| Crystal | Case | Functional | Remark | ²⁷Al CQ [MHz] |
|---|---|---|---|---|
| AlN | Hf(Al)–H(i) complex, charge +1, spin 1/2, about Cs symmetry, nucleus: Al with 4 N at 1.88 to 1.90 Å, 3.63 Å from the atom with the most spin | PBEsol on HSE06 geometries | this charge is never the stable one; the sign means little, as η is near 1 | 1.62 |